DFT results

compound; space group; system; theory; remark; defect concentration n_d that lowers κ_L by 10% at 300 K [cm⁻³]; defect concentration n_d that lowers κ_L by 50% at 300 K [cm⁻³]
4H-SiC; -; Fe_C, polytype 4H, cubic-like (k) C position, uncharged defect, Fe displaced on relaxation to an interstitial-like position next to the vacated site, directional mean; PBEsol (partly with r²SCAN force constants) + T-matrix and Boltzmann transport; "the same calculation in r2SCAN missed its lab check; from a small supercell, whose images affect the defect strongly"; 1.7e+18; 3.1e+19
C; Fd-3m; N on C's site, neutral, 1 unpaired electron; r²SCAN + T-matrix and Boltzmann transport; "this method missed its lab check; leaves out scattering by the defect's spin or reorientation"; 5.6e+18; 8.4e+19